DFT results

amorphous Si-Ca-O-N (cation ratio Si:Ca = 80:20, N/(N+O) = 0.52)
functional: r2SCAN+rVV10
remark: a learned potential made the glass; this method failed its lab check; its conductivities tend to be low
Allen-Feldman thermal conductivity at 300 K: 1.02 W/m·K
thermal diffusivity a (T = 300 K): 0.508 mm²/s

amorphous Al72Ti19Mg9 oxide
functional: r2SCAN with HSE06's shift
remark: a learned potential made the glass
computed Tauc gap: 4.369 eV
refractive index n at λ = 633 nm: 1.841

amorphous Zr0.36Ta0.3Ge0.22Te0.12Ox
functional: r2SCAN+rVV10
remark: a learned potential made the glass
average Z*(Ge): 3.86 e
average Z*(O): -2.29 e
average Z*(Ta): 5.69 e
average Z*(Te): 4.18 e
average Z*(Zr): 5.20 e

amorphous Ti66W22Nb12 oxide
functional: r2SCAN+rVV10
remark: a learned potential made the glass
average Z*(Nb): 6.36 e
average Z*(O): -2.51 e
average Z*(Ti): 5.38 e
average Z*(W): 6.37 e

amorphous Ti0.52Ga0.48Ox
functional: r2SCAN+rVV10
remark: a learned potential made the glass
high-frequency dielectric constant: 4.52
static relative permittivity: 18.9

amorphous Si63La37 oxynitride with 15% N
functional: r2SCAN
remark: a learned potential made the glass
energy of formation: -2.926 eV atom⁻¹

amorphous TiMgOx (Ti:Mg = 88:12)
functional: r2SCAN+rVV10
remark: a learned potential made the glass
harmonic heat capacity at 100 K: 0.242 kJ/(kg K)
harmonic heat capacity at 150 K: 0.401 kJ/(kg K)
harmonic heat capacity at 200 K: 0.528 kJ/(kg K)
harmonic heat capacity at 250 K: 0.624 kJ/(kg K)
harmonic heat capacity at 300 K: 0.695 kJ/(kg K)
harmonic heat capacity at 400 K: 0.787 kJ/(kg K)

amorphous Ag–Ge–Te (19 at.% Ag, 20 at.% Ge and 61 at.% Te)
functional: r2SCAN+rVV10
remark: a learned potential made the glass; this method failed its lab check; its conductivities tend to be low
Allen-Feldman thermal conductivity at 300 K: 0.162 W/m·K
thermal diffusivity a (T = 300 K): 0.120 mm²/s

amorphous Ge–Sb–Se (15 at.% Ge, 20 at.% Sb and 65 at.% Se)
functional: r2SCAN+rVV10
remark: a learned potential made the glass
high-frequency dielectric constant: 8.09
static relative permittivity: 16.2

amorphous TaBaOx (Ta:Ba = 76:24)
functional: r2SCAN with HSE06's shift
remark: a learned potential made the glass
computed Tauc gap: 4.819 eV
refractive index n at λ = 633 nm: 2.004

amorphous La-Al-O-N (cation ratio La:Al = 61:39, N/(N+O) = 0.05)
functional: r2SCAN+rVV10
remark: a learned potential made the glass
density: 5.33 g cm⁻³

amorphous La0.5Nb0.5Ox
functional: r2SCAN+rVV10
remark: a learned potential made the glass
Cahill–Pohl κ_min at 300 K: 0.76 W/m·K
high-temperature amorphous limit of thermal conductivity (Cahill–Pohl): 0.82 W/m·K
P-wave velocity VP: 4.43 km/s
shear wave velocity: 2.24 km/s